* isolated neutral Cr–Re atom pair, zero of energy at infinitely separated atoms, lowest electronic state obtained: scalar-relativistic Hartree-Fock (remark: not checked against measurements) interaction energy (0.3 Å apart) 9960.2 eV, interaction energy (0.35 Å apart) 6632.8 eV, interaction energy (0.4 Å apart) 4509.2 eV, interaction energy (0.45 Å apart) 3142.9 eV, interaction energy (0.5 Å apart) 2252.7 eV, interaction energy (0.6 Å apart) 1226.2 eV
* an isolated pair of neutral As and I atoms, lowest electronic state found, relative to the separate atoms: scalar-relativistic r²SCAN (remark: not checked against measurements) interaction energy (2.2 Å apart) -1.784 eV, interaction energy (2.4 Å apart) -2.463 eV
* isolated neutral H–C atom pair, zero of energy at infinitely separated atoms, lowest electronic state obtained: scalar-relativistic MP2 (remark: not checked against measurements) interaction energy (0.6 Å apart) 9.538 eV, interaction energy (0.7 Å apart) 2.946 eV, interaction energy (0.8 Å apart) -0.583 eV, interaction energy (0.9 Å apart) -2.381 eV
* isolated neutral Cl–Tl atom pair, zero of energy at infinitely separated atoms, lowest electronic state obtained: scalar-relativistic ωB97M-V (remark: not checked against measurements; lacks spin-orbit coupling, which matters here) interaction energy (1.6 Å apart) 10.42 eV, interaction energy (1.8 Å apart) 1.789 eV, interaction energy (2 Å apart) -2.159 eV, interaction energy (2.2 Å apart) -3.821 eV
* an isolated pair of neutral Ne and Ge atoms, lowest electronic state found, relative to the separate atoms: scalar-relativistic ωB97M-V (remark: not checked against measurements) interaction energy (0.45 Å apart) 876.6 eV, interaction energy (0.5 Å apart) 645.3 eV, interaction energy (0.6 Å apart) 373.2 eV, interaction energy (0.7 Å apart) 229.6 eV, interaction energy (0.8 Å apart) 138.5 eV, interaction energy (0.9 Å apart) 82.60 eV
* isolated neutral Mn–Xe atom pair, zero of energy at infinitely separated atoms, lowest electronic state obtained: scalar-relativistic LDA (remark: not checked against measurements) interaction energy (0.3 Å apart) 8393.5 eV, interaction energy (0.35 Å apart) 5673.6 eV, interaction energy (0.4 Å apart) 3984.3 eV, interaction energy (0.45 Å apart) 2868.4 eV, interaction energy (0.5 Å apart) 2065.7 eV, interaction energy (0.6 Å apart) 1112.7 eV
* isolated neutral Cl–Cu atom pair, zero of energy at infinitely separated atoms, lowest electronic state obtained: scalar-relativistic Hartree-Fock (remark: not checked against measurements) interaction energy (1.8 Å apart) -1.190 eV
* an isolated pair of neutral P and W atoms, lowest electronic state found, relative to the separate atoms: scalar-relativistic PBE0 (remark: not checked against measurements) interaction energy (0.6 Å apart) 847.7 eV, interaction energy (0.7 Å apart) 499.8 eV, interaction energy (0.8 Å apart) 308.7 eV
* isolated neutral V–Zr atom pair, zero of energy at infinitely separated atoms, lowest electronic state obtained: scalar-relativistic Hartree-Fock (remark: not checked against measurements) interaction energy (0.25 Å apart) 9571.1 eV, interaction energy (0.3 Å apart) 6355.7 eV, interaction energy (0.35 Å apart) 4286.2 eV, interaction energy (0.4 Å apart) 2955.8 eV, interaction energy (0.45 Å apart) 2121.2 eV, interaction energy (0.5 Å apart) 1562.6 eV
* isolated neutral Ti–Ni atom pair, zero of energy at infinitely separated atoms, lowest electronic state obtained: scalar-relativistic ωB97M-V (remark: not checked against measurements) interaction energy (0.2 Å apart) 11326.5 eV, interaction energy (0.25 Å apart) 6887.4 eV, interaction energy (0.3 Å apart) 4414.8 eV, interaction energy (0.35 Å apart) 2983.9 eV, interaction energy (0.4 Å apart) 2111.9 eV, interaction energy (0.45 Å apart) 1536.7 eV
* isolated neutral Ga–Ba atom pair, zero of energy at infinitely separated atoms, lowest electronic state obtained: scalar-relativistic CCSD(T) (remark: not checked against measurements) interaction energy (2.6 Å apart) 0.082 eV
* an isolated pair of neutral He and Te atoms, lowest electronic state found, relative to the separate atoms: scalar-relativistic CCSD(T) (remark: not checked against measurements) interaction energy (0.35 Å apart) 624.5 eV, interaction energy (0.4 Å apart) 444.9 eV, interaction energy (0.45 Å apart) 327.2 eV, interaction energy (0.5 Å apart) 247.5 eV, interaction energy (0.6 Å apart) 149.7 eV, interaction energy (0.7 Å apart) 93.01 eV
* an isolated pair of neutral Se and Cs atoms, lowest electronic state found, relative to the separate atoms: scalar-relativistic PBE0 (remark: not checked against measurements) interaction energy (1.3 Å apart) 73.68 eV, interaction energy (1.4 Å apart) 50.35 eV, interaction energy (1.5 Å apart) 34.24 eV, interaction energy (1.6 Å apart) 23.19 eV, interaction energy (1.8 Å apart) 10.23 eV, interaction energy (2 Å apart) 3.705 eV
* an isolated pair of neutral Br and Os atoms, lowest electronic state found, relative to the separate atoms: scalar-relativistic ωB97M-V (remark: not checked against measurements) interaction energy (0.8 Å apart) 551.6 eV, interaction energy (0.9 Å apart) 340.7 eV, interaction energy (1 Å apart) 213.6 eV
* isolated neutral Ba–Pt atom pair, zero of energy at infinitely separated atoms, lowest electronic state obtained: scalar-relativistic MP2 (remark: not checked against measurements) interaction energy (1.1 Å apart) 213.2 eV
* isolated neutral I–Ta atom pair, zero of energy at infinitely separated atoms, lowest electronic state obtained: scalar-relativistic CCSD(T) (remark: not checked against measurements; lacks spin-orbit coupling, which matters here; less sure, as one determinant describes the pair poorly) interaction energy (2 Å apart) 2.145 eV, interaction energy (2.4 Å apart) -2.591 eV
* isolated neutral H–Ne atom pair, zero of energy at infinitely separated atoms, lowest electronic state obtained: scalar-relativistic ωB97M-V (remark: not checked against measurements) interaction energy (0.25 Å apart) 168.4 eV, interaction energy (0.3 Å apart) 109.6 eV, interaction energy (0.35 Å apart) 73.25 eV, interaction energy (0.4 Å apart) 50.13 eV, interaction energy (0.45 Å apart) 35.08 eV, interaction energy (0.5 Å apart) 25.14 eV
* isolated neutral Ar–Cs atom pair, zero of energy at infinitely separated atoms, lowest electronic state obtained: scalar-relativistic PBE0 (remark: not checked against measurements) interaction energy (0.6 Å apart) 1004.4 eV, interaction energy (0.7 Å apart) 611.3 eV, interaction energy (0.8 Å apart) 400.2 eV, interaction energy (0.9 Å apart) 273.1 eV, interaction energy (1 Å apart) 191.4 eV, interaction energy (1.1 Å apart) 135.2 eV
* isolated neutral Li–Bi atom pair, zero of energy at infinitely separated atoms, lowest electronic state obtained: scalar-relativistic PBE0 (remark: not checked against measurements; lacks spin-orbit coupling, which matters here) interaction energy (2.2 Å apart) -0.782 eV, interaction energy (2.4 Å apart) -1.262 eV
* an isolated pair of neutral He and Ge atoms, lowest electronic state found, relative to the separate atoms: scalar-relativistic LDA (remark: not checked against measurements) interaction energy (0.7 Å apart) 53.16 eV, interaction energy (0.8 Å apart) 32.04 eV, interaction energy (0.9 Å apart) 19.45 eV, interaction energy (1 Å apart) 11.91 eV, interaction energy (1.1 Å apart) 7.363 eV, interaction energy (1.2 Å apart) 4.585 eV
* isolated neutral Be–Pb atom pair, zero of energy at infinitely separated atoms, lowest electronic state obtained: scalar-relativistic LDA (remark: not checked against measurements) interaction energy (0.15 Å apart) 9424.5 eV, interaction energy (0.2 Å apart) 5248.4 eV, interaction energy (0.25 Å apart) 3258.9 eV, interaction energy (0.3 Å apart) 2157.4 eV, interaction energy (0.35 Å apart) 1477.0 eV, interaction energy (0.4 Å apart) 1040.0 eV
* isolated neutral Ca–Au atom pair, zero of energy at infinitely separated atoms, lowest electronic state obtained: scalar-relativistic PBE0 (remark: not checked against measurements) interaction energy (2.2 Å apart) -1.449 eV
* isolated neutral Te–Xe atom pair, zero of energy at infinitely separated atoms, lowest electronic state obtained: scalar-relativistic PBE0 (remark: not checked against measurements) interaction energy (0.35 Å apart) 10045.8 eV, interaction energy (0.4 Å apart) 7048.3 eV, interaction energy (0.45 Å apart) 5065.0 eV, interaction energy (0.5 Å apart) 3741.0 eV, interaction energy (0.6 Å apart) 2091.7 eV, interaction energy (0.7 Å apart) 1252.9 eV
* isolated neutral Cu–In atom pair, zero of energy at infinitely separated atoms, lowest electronic state obtained: scalar-relativistic PBE0 (remark: not checked against measurements) interaction energy (2.2 Å apart) -1.482 eV